Simulation summary

Compound  Space group  Case  Method  Result  lab value
Cl$_6$ScY  R3  two-dimensional structure, 1 ML  DFT-HSE06  valence band maximum below the vacuum level 9.2 eV  -
α-calcium fluoride  -  neutral fluorine self-interstitial, supercell of 24 atoms  DFT-PBE  computed largest E$_g$ near the Fermi energy 7.343 eV; computed HOMO-LUMO gap 0.000 eV  undoped CaF2 (fluorite, Fm-3m): band gap = 12.0 eV
HfN$_3$Ti$_2$(10-10)  P-3m1  5.3 Å thick  MACE-MPA-0 (machine-learned potential)  surface energy 2.6 J m⁻²  -
arsenic triselenide (As$_2$Se$_3$)  P2$_1$/c  two-dimensional structure, 1 ML  DFT (LDA)  valence band maximum below the vacuum level 5.5 eV  -